First-principles data

PBEsol run on Al4Co3Ru (P4/mmm) finished: V/N = 12 Å³/atom
r2SCAN+rVV10 run on Ni2Te3 (R-3m), P = 4.5 GPa finished: density of states N(E) averaged over approximately EF ± 0.2 eV = 0.506 states/eV per atom
AM05 run on Al4Ti3 (I4/mmm) finished: ΔHf = -0.2 eV/atom
rev-vdW-DF2 run on InSbSSe2 (P3m1), uniaxial strain ∥ [11-20]: +1%, transverse dimensions constant finished: orientationally averaged effective hole mass (harmonic average) = 0.469 m_0, median ħω of optical transitions = 2.850 eV, strain energy per atom = 0.560 meV atom⁻¹, uniaxial normal stress (compression negative) = 0.756 GPa
PBEsol run on ScPO4 (Cmcm) finished: Debye temperature derived from elastic moduli = 626.2 K
HSE06 run on SnCs2ClBr5 (I4mm) finished: computed band-gap energy = 2.8 eV
r2SCAN run on Pb2AuO2I (R-3m) finished: orientationally averaged effective hole mass (harmonic average) = 0.988 m_0, G_VRH = 8.96 GPa, modulus of elasticity (Hill average) = 25.47 GPa, stiffness matrix element C11 = 66.69 GPa, stiffness matrix element C12 = 43.19 GPa
PBEsol+U run on In2MnZnF6 (Fm-3m), -2% uniaxial strain along [110] finished: computed band-gap energy = 2.7 eV
LDA run on Cu4Si (I4/m), uniaxially strained by +0.5% along [110] finished: density of states N(E) averaged over approximately EF ± 0.2 eV = 0.254 states/eV per atom
PET-OMat-S (machine-learned potential) run on AlCu2Sr2 (R-3m) (remark: doubtful: the cell is unstable against strain in DFT) finished: stiffness matrix element C11 = 86.15 GPa, stiffness matrix element C12 = 30.45 GPa, stiffness matrix element C13 = 2.93 GPa, stiffness matrix element C33 = 41.79 GPa, stiffness matrix element C44 = -5.71 GPa
r2SCAN run on Ag5SbS4 (C2/m), uniaxially strained by +2% along [100] finished: longest S bond length in the first coordination shell = 2.957 Å, avg. transverse strain εT = -0.808 %
PBEsol run on AlAuSe2 (I-42d) (remark: without LO-TO splitting) finished: ω_max(Γ) = 344 cm^-1